{"compound": "β-silicon nitride", "space_group": "P6_3/m, #176", "system": "Hf atom occupying a Si lattice site, charge state -2", "method": "HSE06", "remark": "its small supercell probably lowers the symmetry", "Hf self-force constant along the softest principal axis [eV/Å²]": 20.3, "on-site IFC of Hf (intermediate axis) [eV/Å²]": 39.3, "Hf self-force constant along the stiffest principal axis [eV/Å²]": 39.9}